Calculated properties

Crystal; Symmetry; Case; Theory; Remark; Result; measured
tetragonal BeMg3Se4; I-42m; -; GGA-PBEsol; -; θD from elastic constants 280.5 K; -
hexagonal titanium trialuminide; P63/mmc; -; BEEF-vdW; -; formation enthalpy -0.33 eV per atom; TiAl3 (I4/mmm): formation enthalpy -0.3773 eV/atom (300 K)
RbMgBi; P4/nmm; -; PBEsol+D3; -; average volume per atom 34.2 Å3/atom; -
monoclinic In2BiSbSe4; P2/m; biaxial ε∥ = +0.8%, (001) plane; r²SCAN; -; "strain energy 0.727 meV atom⁻¹; average of the two in-plane principal stresses (tension taken as positive) 0.520 GPa"; -
Ca2VO3; Immm; +0.8% uniaxial strain along [010]; PET-OMat-S (machine-learned potential); -; average volume per atom 12.9 Å3/atom; -
triclinic CuO2F6; P-1; 1 GPa; HSE06+D3(BJ); -; average volume per atom 12.2 Å3/atom; -
TiAuAg2; I4/mmm; -; GGA-PBEsol; -; formation enthalpy -0.09 eV per atom; -
hexagonal Ta4Nb3; P6/mmm; biaxial ε∥ = -1.2%, (0001) plane; AM05; doubtful; strain energy 5.282 meV atom⁻¹; -
Al4PAsSb2; I-42m; -; GGA-PBEsol; -; conduction-band effective mass 0.17 m_e; -
In5AlAs2Sb4; P3m1; +1% biaxial strain in the (0001) plane; SCAN+rVV10; -; average volume per atom 31.8 Å3/atom; -
V4ZnC2Sb; P-6m2; -; GGA-PBEsol; -; average volume per atom 12.4 Å3/atom; -
rhombohedral Al5AsSb4; R3m; 3 GPa; r2SCAN+D3(BJ); -; average volume per atom 26.5 Å3/atom; -